Computed values

Crystal; Space group; Method; Remark; Result
TcNb5Ge4; P4/m; DFT-r2SCAN; the magnetic order is undecided; "maximum atomic magnetic moment μ_max 0.39 μB; magnetic polarization J 0.00 T; magnitude of the spin polarisation of the Fermi-level density of states 0.00 %; energy change from FM to the most stable non-FM ordering -1 meV per magnetic atom"
GaAuCd2Te4; I-42m; r2SCAN+rVV10; -; "rigidity modulus 16 GPa; modulus of elasticity 44 GPa"
ordered Zr0.25Ti0.75O2(111) surface; P2; DFT-r2SCAN; -; specific surface energy 1.2 J/m^2
CuMgP; F-43m; DFT-r2SCAN; -; cell volume per atom 16 Å3/atom